formula & system & functional & remark & interstitial segregation energy with respect to bulk MoSi$_{2}$ (negative if segregation is exothermic) [eV] \\
\hline
interstitial F at the coincidence interface of tetragonal MoSi2(110) with two sheets of graphene & most stable interstitial site, one solute atom per 0.71 nm², matched at 4:13 surface cells, rotated by 13.9°, graphene strained by 2.1% and 1.8% & r2SCAN+rVV10 & not checked against measurements; an idealized interface, with no sites tried inside the graphene & -5.51 \\